When S trapped at a vacancy of Si in vanadium disilicide (No. 180) (S next to 5 V and 7 Si) is calculated with r2SCAN+rVV10 on rescaled r2SCAN geometries (remark: not checked against measurements), the ZPE-uncorrected E_bind(S_i–vacancy) with attraction taken as positive is 6.91 eV and the S–vacancy binding energy (relative to interstitial S, positive for attraction, with r2SCAN ZPE correction) is 6.92 eV. We ran r2SCAN+rVV10 on rescaled r2SCAN geometries on S trapped at a vacancy of Ru in ruthenium(IV) oxide (No. 136) (S next to 3 O) (remark: not checked against measurements; run without spin, though r2SCAN would give the crystal moments) and found that its ZPE-uncorrected E_bind(S_i–vacancy) with attraction taken as positive is 4.77 eV and its S–vacancy binding energy (relative to interstitial S, positive for attraction, with r2SCAN ZPE correction) is 4.80 eV.